Calculated properties

* Au at the Σ13 (510)[001] STGB in bcc Mo, Mo substitutional site, 3.0 Å off the boundary plane, 1 solute/0.76 nm²: r²SCAN (remark: this method missed its lab check) solute binding energy relative to a substitutional site in bulk Mo, negative if bound -0.27 eV